Calculated properties

InAl3Sb4 (R3m, No. 160), (11-20) face, 8.8 Å film; DFT (LDA); ionization potential: 4.9 eV